DFT results

Compound & Space group & Functional & Shear modulus [GPa] & Young's modulus [GPa] & Poisson ratio & Density [g/cm³] & Hydrostatic bulk modulus [GPa] & Universal anisotropy index & experiment \\
\hline
zinc tellurite & Pbca & DFT (r2SCAN) & 27.8 & 71.7 & 0.29 & 5.56 & 50.4 & 1.7 & density = 5.31 g/cm³ (experimental, not X-ray density) \\